RuNbN₂ (P2/m), same cell size and shape as TaNbN₂ | r2SCAN | average DOS within approximately ±0.4 eV of the Fermi level: 0.512 states/eV per atom
SnSSe (P2/m) | optB88-vdW | calculated E_g (direct): 0.528 eV
V3Al9Sn (P63/mmc) | PBE | average volume per atom: 16.7 Å³ per atom
PbMg₂SeTe₂ (Imm2), uniaxial strain ε = -1% along [010] | PBEsol (remark: doubtful) | hole conductivity effective mass (directional harmonic mean): 0.917 m₀
LiAg₃O₂ (R-3m) | r2SCAN+D3(BJ)-ATM | CBM effective mass: 2.48 m₀
SnPbGe₂ (Pmm2), uniaxial strain ε = -0.8% along [001] | PBE | average volume per atom: 31.4 Å³ per atom
AlB₅P₆ (Amm2) | rev-vdW-DF2 | distance from Al to its farthest first-shell neighbor: 2.178 Å
AgCuAs₂S₂ (Pmn2₁), -2% equibiaxial strain in (010) | PBE | a-axis length: 3.815 Å | unit cell dimension b: 12.09 Å | cell length c: 5.591 Å | density: 4.964 g/cm^3 | avg. NN distance r_NN: 2.322 Å | shortest Cu nearest-neighbour distance: 2.308 Å
ordered GaTe₀.₅Se₀.₅, 2D form | HSE06@PBE (remark: doubtful) | conduction band minimum below the vacuum level: 3.70 eV
Co₄TiAl₃ (Im-3m) | r2SCAN | average volume per atom: 11.8 Å³ per atom
Al2InN3 (Immm) | SevenNet-0+D3(BJ) (machine-learned potential) | lowest zone-centre optic mode frequency (negative when imaginary): -234.8 cm-1
TaNb₂W₃ (P1) | r2SCAN | E_f: -0.07 eV/atom
ordered Si₀.₅Ge₂.₅N₄ (Pm), +1.5% equibiaxial strain in (001) | r2SCAN | CBM effective mass: 0.28 m₀
KBiRu2O6 (Imm2), -4.5% uniaxial strain along [001], other dimensions held | vdW-DF-C09 | average DOS within approximately ±0.2 eV of the Fermi level: 0.609 states/eV per atom | spin polarization near the Fermi level: -10.60 % | largest local magnetic moment (spin contribution): 0.977 Bohr magnetons
VNbS4 (P-6m2) | HSE06 | largest local magnetic moment (spin contribution): 1.122 Bohr magnetons
CrPSe4, sheet | PBE | largest local magnetic moment (spin contribution): 2.704 Bohr magnetons